Relaxed structures from a DFT study of interstitial H near the interface of HfO2 on GaN(0001)

They can include metastable forms and reference structures, such as a clean host or a free molecule. Learned potentials proposed many of the starting structures, and made any amorphous part.

A periodic cell (Ga150H9Hf72N150O146, charge -1), relaxed in HSE06:
527
Lattice="11.037 11.47 0 -11.92 11.47 0 0.3635 -0.1144 23.3649" pbc="T T T"
N -2.523 2.595 0.101
N 2.561 3.966 0.127
N -6.594 6.389 0.133
N -1.241 7.882 0.101
N -10.487 10.253 0.128
N 0.997 10.251 0.107
N -5.207 11.893 0.088
N 6.279 11.898 0.098
N -2.974 14.079 0.09
N -6.144 14.845 0.087
N 5.329 14.852 0.103
N 2.122 15.45 0.128
N -1.672 19.345 0.1
N 0.554 1.573 0.206
N -0.507 4.711 0.178
N 4.909 6.403 0.163
N 1.865 7.043 0.157
N -4.486 8.637 0.211
N 6.994 8.643 0.206
N -7.318 9.346 0.23
N 4.168 9.355 0.238
N 0.132 13.074 0.178
N -0.946 16.195 0.152
N 1.398 18.497 0.159
N -3.473 5.634 0.281
N -2.151 10.933 0.327
N 9.324 10.923 0.345
N -3.912 17.113 0.275
N -8.252 12.443 0.406
N 3.221 12.453 0.365
Ga 4.374 4.583 0.709
Ga 0.549 8.415 0.697
Ga -2.658 9.078 0.71
Ga 3.924 16.045 0.729
Ga 0.112 19.895 0.707
Ga -3.109 20.545 0.727
Ga -0.737 2.907 0.847
Ga 1.262 5.282 0.783
Ga -1.641 6.119 0.818
Ga -5.642 10.08 0.846
Ga -8.683 10.593 0.786
Ga 2.793 10.598 0.768
Ga -3.44 12.32 0.78
Ga 8.042 12.313 0.802
Ga -1.195 14.387 0.813
Ga -4.376 15.262 0.776
Ga 7.102 15.26 0.787
Ga 0.815 16.735 0.804
Ga -2.087 17.578 0.823
Ga -4.848 6.861 0.948
Ga 3.55 7.602 0.906
Ga 5.846 10.08 0.85
Ga -6.526 13.1 0.882
Ga 4.945 13.099 0.876
Ga -9.687 13.664 0.909
Ga 1.803 13.676 0.903
Ga 3.112 19.081 0.904
Ga -0.335 11.393 0.971
Ga -5.285 18.343 0.952
Ga -0.786 22.847 1.008
N 4.443 4.577 2.721
N 0.511 8.395 2.709
N -2.6 9.139 2.723
N 4 16.048 2.73
N 0.07 19.863 2.715
N -3.039 20.606 2.732
N -0.802 3 2.809
N -3.904 3.814 2.762
N 1.357 5.321 2.759
N -1.703 6.104 2.781
N 3.58 7.626 2.836
N -5.655 9.978 2.803
N 5.828 9.979 2.807
N -8.753 10.664 2.777
N 2.728 10.671 2.762
N -3.453 12.235 2.752
N 8.027 12.234 2.766
N -6.54 13.013 2.816
N 4.935 13.012 2.81
N -9.656 13.727 2.845
N 1.826 13.73 2.838
N -1.244 14.475 2.79
N -4.346 15.289 2.756
N 0.913 16.79 2.77
N -2.142 17.573 2.782
N 3.134 19.092 2.832
N -4.815 6.857 2.853
N -0.375 11.419 2.873
N -5.249 18.331 2.86
N -0.818 22.881 2.903
Ga -2.579 2.537 3.419
Ga 2.695 4.063 3.397
Ga -0.393 4.807 3.406
Ga -3.457 5.591 3.428
Ga 4.891 6.336 3.425
Ga 1.796 7.107 3.395
Ga -1.257 7.898 3.375
Ga -4.347 8.668 3.409
Ga 7.131 8.667 3.418
Ga -7.42 9.419 3.412
Ga 4.057 9.422 3.404
Ga -10.498 10.135 3.437
Ga 0.978 10.141 3.417
Ga -2.17 10.914 3.402
Ga 9.306 10.91 3.421
Ga -5.207 11.744 3.43
Ga 6.269 11.746 3.433
Ga -8.311 12.45 3.41
Ga 3.166 12.45 3.409
Ga -3.02 14.008 3.404
Ga -6.124 14.81 3.393
Ga 5.353 14.808 3.396
Ga 2.252 15.532 3.406
Ga -0.838 16.272 3.411
Ga -3.899 17.06 3.429
Ga 4.446 17.807 3.433
Ga 1.353 18.575 3.404
Ga -1.697 19.364 3.385
Ga 0.504 1.745 3.475
Ga 0.059 13.219 3.458
N 0.497 1.759 5.414
N 2.706 4.065 5.362
N -0.388 4.818 5.375
N -3.467 5.593 5.382
N 4.913 6.354 5.376
N 1.812 7.112 5.363
N -1.264 7.886 5.352
N -4.348 8.648 5.369
N 7.133 8.65 5.375
N -7.431 9.405 5.37
N 4.048 9.408 5.364
N 0.953 10.16 5.375
N -2.154 10.927 5.362
N 9.324 10.926 5.376
N -5.216 11.709 5.374
N 6.262 11.712 5.376
N -8.317 12.459 5.364
N 3.161 12.462 5.361
N 0.055 13.232 5.401
N -3.02 13.998 5.372
N 8.457 13.998 5.382
N -6.114 14.781 5.351
N 5.363 14.782 5.354
N 2.264 15.536 5.367
N -0.829 16.288 5.378
N -3.905 17.063 5.383
N 4.469 17.825 5.381
N 1.371 18.582 5.37
N -1.703 19.356 5.359
N 0.512 21.627 5.391
Ga 2.277 2.269 5.981
Ga -0.82 3.044 6.034
Ga 4.475 4.573 5.986
Ga 1.376 5.332 6.002
Ga -1.699 6.106 6.006
Ga -4.799 6.872 6.007
Ga 6.68 6.87 6.005
Ga 3.582 7.629 5.989
Ga 0.492 8.382 6.008
Ga 8.893 9.149 6.027
Ga -2.587 9.151 6.016
Ga -5.669 9.921 6.002
Ga 5.809 9.922 6
Ga -8.755 10.675 6.001
Ga 2.721 10.675 5.99
Ga -0.386 11.436 5.99
Ga 11.094 11.435 6.003
Ga -3.456 12.209 6.01
Ga 8.021 12.209 6.019
Ga -6.546 12.983 5.968
Ga 4.931 12.984 5.97
Ga 1.833 13.74 5.978
Ga -1.262 14.512 6.029
Ga -4.344 15.275 5.993
Ga 7.132 15.277 5.998
Ga 4.033 16.044 5.992
Ga 0.934 16.802 6.01
Ga -2.139 17.576 6.012
Ga 3.14 19.099 6.002
Ga 0.052 19.85 6.023
N 2.278 2.269 7.926
N 4.488 4.571 7.93
N 5.803 9.914 7.949
N -8.762 10.676 7.949
N 2.715 10.677 7.938
N -0.387 11.454 7.945
N -6.536 12.965 7.91
N 4.942 12.967 7.91
N 1.835 13.741 7.924
N -4.334 15.27 7.946
N 4.045 16.043 7.936
N -0.811 3.046 8.008
N 1.378 5.331 7.971
N -1.705 6.102 7.971
N -4.804 6.874 7.97
N 6.678 6.874 7.968
N 3.578 7.627 7.953
N 0.484 8.383 7.968
N -2.589 9.157 7.976
N 8.894 9.156 7.985
N -5.676 9.911 7.952
N 11.093 11.453 7.956
N -3.454 12.195 7.964
N 8.025 12.194 7.972
N -1.252 14.518 8.005
N 7.142 15.27 7.951
N 0.936 16.804 7.978
N -2.144 17.573 7.976
N 3.136 19.097 7.966
N 0.044 19.853 7.982
Ga 2.727 4.048 8.538
Ga -8.303 12.472 8.535
Ga 3.175 12.472 8.527
Ga -6.112 14.745 8.528
Ga 5.364 14.747 8.534
Ga 2.284 15.519 8.545
Ga 0.531 1.75 8.594
Ga -0.387 4.846 8.633
Ga -3.478 5.596 8.584
Ga 4.905 6.356 8.584
Ga 1.818 7.12 8.593
Ga -1.285 7.882 8.636
Ga -4.354 8.662 8.633
Ga 7.125 8.663 8.63
Ga -7.434 9.41 8.598
Ga 4.042 9.409 8.585
Ga 0.938 10.182 8.553
Ga -2.128 10.929 8.633
Ga 9.353 10.929 8.643
Ga -5.229 11.686 8.583
Ga 6.248 11.688 8.583
Ga 0.088 13.22 8.588
Ga -3.03 13.974 8.58
Ga 8.448 13.975 8.586
Ga -0.828 16.317 8.64
Ga -3.916 17.064 8.583
Ga 4.463 17.826 8.596
Ga 1.377 18.591 8.61
Ga -1.725 19.351 8.65
Ga 0.499 21.653 8.567
N 3.198 12.478 10.448
N 2.763 4.036 10.472
N -3.502 5.586 10.535
N 4.879 6.355 10.548
N 4.028 9.416 10.539
N 0.933 10.194 10.486
N -5.221 11.67 10.529
N 6.256 11.672 10.528
N -8.282 12.481 10.457
N -6.103 14.726 10.453
N 5.371 14.727 10.459
N 2.318 15.506 10.481
N -3.939 17.055 10.534
N 0.493 21.668 10.502
N 0.564 1.764 10.567
N -0.378 4.853 10.643
N 1.796 7.114 10.574
N -1.293 7.879 10.593
N -4.365 8.674 10.587
N 7.114 8.679 10.581
N -7.448 9.417 10.555
N -2.104 10.935 10.598
N 9.377 10.937 10.607
N 0.121 13.233 10.56
N -3.031 13.951 10.551
N 8.447 13.951 10.558
N 4.436 17.825 10.562
N 1.356 18.588 10.591
N -1.732 19.348 10.608
N -0.819 16.325 10.652
Ga 2.366 2.27 11.125
Ga -0.807 3.025 11.072
Ga 4.525 4.529 11.106
Ga 1.465 5.277 11.117
Ga -4.814 6.892 11.149
Ga 6.667 6.893 11.128
Ga 0.467 8.445 11.105
Ga -8.773 10.721 11.083
Ga 2.704 10.718 11.066
Ga -6.527 12.963 11.149
Ga 1.925 13.734 11.119
Ga -1.25 14.495 11.068
Ga -4.371 15.252 11.056
Ga 7.104 15.254 11.055
Ga 4.079 15.998 11.12
Ga 1.024 16.75 11.135
Ga 0.027 19.92 11.125
Ga 3.562 7.654 11.174
Ga -0.342 11.447 11.241
Ga -3.481 12.138 11.169
Ga 7.996 12.136 11.174
Ga 4.949 12.962 11.151
Ga 3.123 19.126 11.196
Ga -1.776 6.12 11.291
Ga -2.6 9.157 11.332
Ga 8.877 9.159 11.338
Ga -5.706 9.939 11.273
Ga 5.768 9.941 11.26
Ga 11.138 11.451 11.26
Ga -2.22 17.59 11.309
O 2.493 11.034 12.845
O -0.885 2.778 12.92
O 2.049 5.262 12.927
H -2.621 9.248 12.888
H 8.856 9.244 12.892
O -8.977 11.036 12.863
O -6.565 12.753 12.946
O 4.91 12.756 12.949
O -1.332 14.253 12.914
O -4.4 15.146 12.926
O 7.072 15.148 12.925
O -7.121 15.697 12.928
O 4.349 15.699 12.944
O 1.615 16.747 12.942
O 2.488 2.413 13.019
O -5.071 6.886 12.99
O 6.423 6.894 12.967
O 0.631 8.613 12.975
O 2.056 13.848 13.008
O 0.198 20.102 12.995
O 0.334 0.086 13.129
O -2.196 6.237 13.067
O 3.392 7.858 13.053
O -5.816 9.916 13.134
O 5.633 9.923 13.118
O -0.112 11.543 13.108
O -3.618 12.079 13.094
O 7.856 12.074 13.098
O -2.656 17.704 13.085
O 2.955 19.333 13.079
Hf 1.536 7.034 13.879
Hf -3.103 13.933 13.91
Hf 8.37 13.933 13.902
Hf 1.091 18.518 13.902
Hf 0.696 1.936 13.995
Hf 0.243 13.394 13.979
Hf -5.05 5.092 14.092
Hf 5.156 8.05 14.142
Hf -5.49 16.575 14.075
Hf -6.34 8.032 14.195
Hf -7.988 12.289 14.169
Hf 3.463 12.31 14.15
Hf 3.334 4.332 14.316
Hf -10.24 10.203 14.343
Hf 1.227 10.197 14.308
Hf 2.893 15.815 14.341
O 4.706 6.04 14.587
Hf -4.58 11.07 14.632
Hf 6.882 11.084 14.649
O 4.267 17.504 14.623
O -0.028 5.993 14.705
O -0.48 17.463 14.694
O 6.845 9.003 14.95
Hf -2.041 6.184 15.007
O -4.664 8.998 15.003
Hf -2.486 17.646 15.025
O -2.481 4.087 15.053
O 3.073 10.469 15.135
O -10.023 12.276 15.137
O -2.903 15.56 15.059
O 1.461 3.419 15.216
O -8.372 10.445 15.155
O 1.42 12.281 15.151
O 1.039 14.897 15.153
O -1.449 13.266 15.35
O -1.023 1.834 15.363
O 2.425 5.885 15.41
O 1.484 8.295 15.433
O -7.939 14.009 15.43
O 3.511 14.003 15.449
O 1.977 17.386 15.421
O -6.327 11.857 15.534
O 5.111 11.871 15.536
O -4.145 13.188 15.533
O 7.304 13.167 15.511
O 1.01 19.762 15.478
O -4.038 6.269 15.559
O -4.484 17.768 15.567
O -0.138 10.15 15.79
O 5.565 15.55 15.778
O -5.883 15.559 15.755
O -0.577 21.642 15.814
O -2.922 10.721 15.871
O 8.55 10.723 15.875
O -7.197 8.365 16.119
O 4.341 8.399 16.052
O -1.767 7.947 16.216
Hf 0.251 16.4 16.325
O -2.234 19.402 16.256
Hf 0.705 4.97 16.366
Hf 7.818 8.834 16.655
Hf -3.617 8.868 16.679
Hf -1.176 11.636 16.689
Hf 10.265 11.646 16.676
Hf -5.906 13.705 16.709
Hf 5.552 13.687 16.706
Hf -7.26 10.375 16.849
Hf 4.168 10.384 16.826
Hf -2.107 3.123 16.897
O -1.49 5.292 16.856
Hf 3.022 7.156 16.942
Hf -2.556 14.591 16.908
O -1.918 16.715 16.882
Hf -9.364 13.673 17.031
Hf 2.067 13.678 17.041
Hf 2.53 18.577 17.024
Hf 0.028 8.575 17.144
O 6.238 10.195 17.099
O -5.229 10.165 17.151
Hf -0.428 20.06 17.193
O 4.595 5.807 17.273
O 1.995 15.813 17.333
O 4.199 17.329 17.337
O 2.386 4.29 17.408
Hf -4.818 5.448 17.417
O 0.857 6.665 17.445
Hf -5.311 16.93 17.407
O 0.833 1.26 17.515
O -0.512 14.962 17.505
O 0.304 18.057 17.481
O 0.428 12.606 17.589
O -4.391 14.945 17.589
O 7.102 14.911 17.557
O -0.153 3.681 17.715
O -8.335 11.978 17.656
O 3.126 12.001 17.685
O 2.196 8.989 17.766
O -4.533 7.48 17.887
O 6.835 7.516 17.884
O 1.61 20.352 17.881
O -2.122 12.886 18.032
O 9.38 12.906 18.038
O -7.459 14.34 18.08
O 3.953 14.276 18.109
O -0.842 10.142 18.194
O -1.279 21.702 18.203
O -5.813 12.387 18.343
O 5.719 12.431 18.368
O -3.282 9.566 18.683
O 8.189 9.567 18.664
O -3.137 5.715 18.843
O -7.061 9.823 18.843
O 4.458 9.978 18.839
Hf 3.365 16.17 18.814
O -3.523 17.347 18.815
Hf 3.721 4.785 18.87
Hf -1.198 5.5 18.904
Hf -1.573 17.166 18.859
O 3.2 6.851 19.013
O -1.058 7.523 19.115
Hf 6.408 10.611 19.14
O 2.6 18.162 19.099
O -1.347 19.167 19.114
Hf 0.11 2.254 19.211
Hf -5.11 10.564 19.185
Hf -0.402 13.726 19.182
O 5.4 16.272 19.242
O -6.097 16.373 19.245
O 2.299 2.461 19.3
O 1.623 14.286 19.336
Hf 3.899 12.547 19.634
Hf -7.609 12.68 19.565
O -1.825 15.237 19.579
O -1.445 3.594 19.717
Hf -3.568 7.561 19.73
Hf -8.635 8.934 19.733
Hf 2.945 8.947 19.656
Hf -4.12 19.09 19.733
Hf -1.831 10.442 19.966
Hf 9.649 10.483 19.951
O 1.795 4.944 20.191
O -9.19 10.712 20.349
O 2.389 10.738 20.336
O -0.5 12.006 20.293
O -0.115 0.616 20.384
O -5.035 8.896 20.437
O 6.359 8.93 20.437
O -3.564 11.62 20.444
O 7.928 11.632 20.431
O 1.342 8.02 20.577
O -6.218 11.543 20.728
O 5.093 13.944 20.721
O -6.369 13.986 20.669
O 5.301 11.517 20.752
O 0.884 16.604 20.862
O 0.923 19.381 20.893
O -2.427 8.692 20.982
O 3.441 16.156 20.961
O -2.889 20.191 20.95
O 4.013 4.712 21.07
O -1.503 5.816 21.058
O -7.477 7.937 21.136
Hf -5.781 15.902 21.131
O -1.869 17.388 21.054
O -4.62 6.442 21.182
O 3.903 7.927 21.206
Hf 5.7 15.848 21.152
O -5.068 17.95 21.198
O 0.348 3.003 21.276
Hf 2.414 6.503 21.332
Hf -0.57 7.763 21.261
O -0.32 9.836 21.264
O 2.5 12.963 21.299
O -0.302 14.3 21.276
O -3.974 14.872 21.26
O 7.468 14.857 21.306
Hf -1.073 19.308 21.292
O -0.785 21.352 21.264
Hf 2.314 3.326 21.422
O -8.931 12.921 21.413
Hf 2.205 17.906 21.446
Hf -4.843 12.807 21.488
Hf 6.661 12.806 21.508
Hf 1.647 14.807 21.457
Hf -10.485 11.418 21.645
Hf 1.013 11.377 21.585
Hf -1.947 15.405 21.642
Hf -1.474 3.882 21.717
H 0.614 6.324 21.894
Hf -5.7 8.016 22.07
Hf 5.703 8.024 22.088
H -3.206 5.742 22.653
H -1.677 10.815 22.684
H 9.801 10.815 22.702
H 3.53 12.452 22.714
H -3.658 17.239 22.652
H -7.943 12.425 22.752
